Calculated properties

DFT-r2SCAN run on In2GaC (#14) finished: plasma frequency ω_p along c = 6.59 eV
a fit to the RPA's screening (on r2SCAN's bands) run on ZnGe4Te5 (P3m1) finished: inverse screening radius = 1.18 Å⁻¹